Q: What does GGA-PBEsol give for monoclinic ordered KInS1.5Te0.5 [C2, #5] (remark: without LO-TO splitting)?
A: The top optical phonon is 333 cm-1.

Task: estimate the HSE result for MoReGaC [P-3m1].
Answer: theoretical band gap 0.0 eV

Q: What does r2SCAN+rVV10 give for B2 RuV?
A: The energy of formation is -0.3 eV/atom.

Task: estimate the PET-OMAD-S+D3(BJ) (machine-learned potential) result for hexagonal SiHBr3 [P63, #173] (P = 8 GPa) (remark: without LO-TO splitting).
Answer: top optical phonon 2270 cm-1

Q: What does GGA-PBEsol give for cubic Fe4CaSb12 [Im-3, #204]?
A: The spin polarisation near the Fermi level is -43.50 % and the largest spin moment on one atom is 0.528 μB.

Q: What does HSE06+D3(BJ) give for monoclinic VHf2S4Se2 [Cm, #8]?
A: The net moment is 0.1 μB/atom.

Task: estimate the PET-MAD-S 1.6 (machine-learned potential) result for orthorhombic Ga6AsP5 [C222, #21].
Answer: volume 21 Å³/atom

Task: estimate the HSE result for tetragonal magnesium germanium arsenide [P-4m2, #115] (remark: doubtful).
Answer: theoretical smallest direct gap 0.310 eV